α-PbO2-type SnO2 (Pbcn), gap: HSE06, wavelength: 589, thickness: 500 by an independent-particle absorption spectrum (r²SCAN, shifted to HSE06's gap) => theoretical height of the onset of absorption above the band gap 0.14 eV, spread of the onset of absorption between polarisations 0.47 eV, absorption coefficient at 589 nm 0.00 per μm, limiting solar efficiency of a film 500 nm thick 2.3 %, refractive index at 589 nm 2.00, birefringence at 589 nm 0.032 [lab value: SnO2 (cassiterite (rutile), P42/mnm): size of the birefringence = 0.097 (at 589 nm); SnO2 (rutile, P42/mnm): refractive index = 2 (approximate)]
AuSbTe (C2/c), gap: own, wavelength: 589, thickness: 500 by r²SCAN => theoretical height of the onset of absorption above the band gap 0.15 eV, theoretical Kane energy of the transition across the least direct gap 2.31 eV, spread of the onset of absorption between polarisations 0.14 eV, absorption coefficient at 589 nm 68.46 per μm, limiting solar efficiency of a film 500 nm thick 12.4 %, refractive index at 589 nm 3.97
AlTiO3I (R-3) by an independent-particle absorption spectrum (r²SCAN, shifted to G0W0's gap) => theoretical height of the onset of absorption above the band gap 0.11 eV
CsTaF6 (R-3), gap: HSE06, wavelength: 589, thickness: 500 by an independent-particle absorption spectrum (r²SCAN, shifted to HSE06's gap) => theoretical height of the onset of absorption above the band gap 0.06 eV, spread of the onset of absorption between polarisations 0.01 eV
Ca3BeTiN4 (Pnna), gap: HSE06, wavelength: 589, thickness: 500 by an independent-particle absorption spectrum (PBEsol, shifted to HSE06's gap) => theoretical height of the onset of absorption above the band gap 0.14 eV, refractive index at 589 nm 2.49, birefringence at 589 nm 0.124
LiGeSbTe3 (P3m1), gap: own, wavelength: 589, thickness: 500 by r²SCAN+rVV10 => theoretical height of the onset of absorption above the band gap 0.12 eV, theoretical Kane energy of the transition across the least direct gap 2.28 eV, refractive index at 589 nm 5.17, birefringence at 589 nm 1.727
beta-BaCu2S2, gap: HSE06, wavelength: 589, thickness: 500 by an independent-particle absorption spectrum (r²SCAN, shifted to HSE06's gap) => theoretical height of the onset of absorption above the band gap 0.00 eV, refractive index at 589 nm 2.87, birefringence at 589 nm 0.365
spinel Si3N4, gap: HSE06, wavelength: 589, thickness: 500 by an independent-particle absorption spectrum (r²SCAN, shifted to HSE06's gap) => theoretical height of the onset of absorption above the band gap 1.14 eV, refractive index at 589 nm 2.19, birefringence at 589 nm 0.000 [lab value: Si3N4 (amorphous): refractive index = 2.05]
KICl2 (P63/mmc), gap: HSE06, wavelength: 589, thickness: 500 by an independent-particle absorption spectrum (PBE, shifted to HSE06's gap) => theoretical height of the onset of absorption above the band gap 1.43 eV, spread of the onset of absorption between polarisations 0.95 eV, absorption coefficient at 589 nm 0.00 per μm, limiting solar efficiency of a film 500 nm thick 0.5 %
TeBr2Cl2 (P2/c), gap: G0W0, wavelength: 589, thickness: 500 by an independent-particle absorption spectrum (r²SCAN+rVV10, shifted to G0W0's gap) => theoretical height of the onset of absorption above the band gap 0.03 eV, refractive index at 589 nm 2.31, birefringence at 589 nm 0.303
KTaMoO6 (R3m), gap: G0W0, wavelength: 285, thickness: 500 by an independent-particle absorption spectrum (r²SCAN, shifted to G0W0's gap) => theoretical height of the onset of absorption above the band gap 0.23 eV, refractive index at 285 nm 3.42, birefringence at 285 nm 0.222
BaThTe4 (P21), gap: G0W0, wavelength: 1064, thickness: 500 by an independent-particle absorption spectrum (r²SCAN+rVV10, shifted to G0W0's gap) => theoretical height of the onset of absorption above the band gap 0.54 eV, spread of the onset of absorption between polarisations 0.28 eV, absorption coefficient at 1064 nm 38.78 per μm, limiting solar efficiency of a film 500 nm thick 6.7 %, refractive index at 1064 nm 5.36, birefringence at 1064 nm 3.111
TlBiSe2 (R-3m), gap: HSE06, wavelength: 589, thickness: 500 by an independent-particle absorption spectrum (r²SCAN, shifted to HSE06's gap) => theoretical height of the onset of absorption above the band gap 0.51 eV, spread of the onset of absorption between polarisations 0.15 eV, absorption coefficient at 589 nm 19.06 per μm, limiting solar efficiency of a film 500 nm thick 14.5 %
CaLa2GeI4 (P-3m1), gap: G0W0, wavelength: 1064, thickness: 500 by an independent-particle absorption spectrum (r²SCAN+rVV10, shifted to G0W0's gap) => theoretical height of the onset of absorption above the band gap 0.06 eV, spread of the onset of absorption between polarisations 0.29 eV, absorption coefficient at 1064 nm 10.91 per μm, limiting solar efficiency of a film 500 nm thick 25.7 %, refractive index at 1064 nm 2.63, birefringence at 1064 nm 0.095
TiOBr2 (Imm2), gap: HSE06, wavelength: 589, thickness: 500 by an independent-particle absorption spectrum (r²SCAN, shifted to HSE06's gap) => theoretical height of the onset of absorption above the band gap 0.27 eV, refractive index at 589 nm 2.30, birefringence at 589 nm 0.221
RbBe2F5 (C2), gap: HSE06, wavelength: 589, thickness: 500 by an independent-particle absorption spectrum (r²SCAN, shifted to HSE06's gap) => theoretical height of the onset of absorption above the band gap 0.09 eV, spread of the onset of absorption between polarisations 0.65 eV, absorption coefficient at 589 nm 0.00 per μm, limiting solar efficiency of a film 500 nm thick 0.0 %, refractive index at 589 nm 1.34, birefringence at 589 nm 0.005 [lab value: RbBe2F5 (phase not stated): refractive index = 1.332 (mean index)]